DFT results

| crystal | theory | remark | segregation energy from the same defect in bulk IrAl (negative if bound) [eV] |
|---|---|---|---|
| diffusion of the pair of substitutional Cl and a vacancy on Al sites along the Σ3 (112)[1-10] symmetric tilt grain boundary in CsCl-type IrAl | RPBE | not checked against measurements | -0.25 |